Simulation summary

With PET-MAD-S 1.6 (machine-learned potential), we obtain for Nb$_2$Ti$_2$HfN$_5$ [R-3m] (-1.2% strain applied along the [11-20] axis) a volume per atom of 10.4 Å^3/atom. Calculations on PtCoFe$_2$ [Pmmm] with MACE-MPA-0 (machine-learned potential) yield a volume per atom of 12.9 Å^3/atom. With rev-vdW-DF2, we obtain for NbWMo2S8 [Pmm2] (-2% uniaxial strain along [010]) a volume per atom of 17.8 Å^3/atom. Calculations on MgSnO$_2$ [P4mm] with PBE+D3(BJ) yield a volume per atom of 17.0 Å^3/atom.